| Formula | Space group | System | Method | Remark | Result |
|---|---|---|---|---|---|
| 3C-SiC | - | Mn-for-Si substitution, 3C, Q = +1, S = 1, pseudo-Td symmetry | r2SCAN on HSE06 geometries | may be spin-contaminated | sum of C atomic spin populations -0.48 electrons; sum of Mn atomic spin populations 2.33 electrons; sum of Si atomic spin populations 0.15 electrons |
| m-ZrO₂ | - | C-for-O substitution complexed with a Cl-for-O substitution, q = 0, S = 1/2, 4-fold and 3-fold coordinated O sites with mean Zr–O distances of 2.21 and 2.09 Å, approximate C1 symmetry | r2SCAN on HSE06 geometries | this charge is never the stable one | sum of C atomic spin populations 0.65 electrons; sum of Cl atomic spin populations 0.09 electrons; sum of O atomic spin populations 0.10 electrons; sum of Zr atomic spin populations 0.15 electrons |
| zinc-blende InP | - | C-for-P substitution complexed with a P-on-In antisite defect, q = 0, S = 1/2, approximate Cs symmetry | PBEsol on HSE06 geometries | - | sum of C atomic spin populations 0.05 electrons; sum of In atomic spin populations 0.23 electrons; sum of P atomic spin populations 0.72 electrons |
| Si2N2O | Cmc21 | C on N's site next to N on O's site, charge +1, spin 1/2, about C1 symmetry | r2SCAN on HSE06 geometries | - | sum of C atomic spin populations 0.27 electrons; sum of N atomic spin populations 0.58 electrons; sum of O atomic spin populations 0.01 electrons; sum of Si atomic spin populations 0.13 electrons |